Computed values

When Mg2GdAg (space group I4/mmm) (at 3 GPa) is calculated with HSE06 hybrid DFT, the electronic density of states near the Fermi level (within about 0.4 eV) is 0.377 states/eV per atom and the maximum local spin moment is 7.384 Bohr magnetons.
When Ni6SiGe (space group P4/mmm) (P4/mmm order with 67% unlike pairs) is calculated with DFT (PBEsol), the V/N is 10.7 Å3/atom.
When zinc monoxide (space group No. 156) (biaxial ε∥ = +3.6%, (0001) plane) is calculated with r2SCAN+D3(BJ), the hole effective mass mh* harmonically averaged over directions is 0.546 m_0. In the lab, unstrained ZnO (wurtzite, P63mc) shows a hole mass of 0.59 m_e.
We ran HSE06 hybrid DFT on Cu2Ge (space group P-62m) and found that its computed E_gap is 0.00 eV.